First-principles data

According to DFT (r2SCAN), palladium gold telluride (Pd8AuTe2) (C2/m) has an electrons per atom (filled shells, Te 5p) of 3.9 and a band centre from the Fermi level (filled shells, Te 5p) of -4.99 eV.